{"formula": "ZnBeO2", "sg": "I-42d", "xc": "r2SCAN+rVV10", "volume [Å³/atom]": 8.9}
{"formula": "PdGa24B7N32", "sg": "P1", "xc": "r2SCAN", "formation energy [eV/atom]": -0.53}
{"formula": "Sc2S", "sg": "R-3m", "xc": "r2SCAN", "density [g/cm³]": 3.28, "energy above competing phases [meV/atom]": 47, "cohesive energy [eV/atom]": 5.04, "states at Fermi level [per eV per atom]": 0.71}
{"formula": "TiGeSi", "sg": "C2/c, No. 15", "case": "(130) face", "xc": "LDA", "surface energy [J/m2]": 1.81}
{"formula": "V2Ba3O8", "sg": "R-3m, No. 166", "xc": "HSE06", "magnetic moment [μB/atom]": 0.00}
{"formula": "Sr2Sc2B4O11", "sg": "P-1, No. 2", "xc": "HSE06", "calculated least direct gap [eV]": 6.51, "calculated band gap with spin-orbit coupling [eV]": 6.47}
{"formula": "zircon-type LuVO4", "sg": "I41/amd", "xc": "HSE06 with spin-orbit coupling where it matters, at 300 K", "density-of-states mass of the electrons in HSE06 [mₑ]": 1.15}
{"formula": "Sc2Pt2O7", "sg": "Fd-3m, No. 227", "xc": "the study of doping limits (r2SCAN, against HSE06's band edges)", "n-type doping limit below the conduction-band bottom [eV]": 0.68, "p-type doping limit above the valence-band top [eV]": 0.14}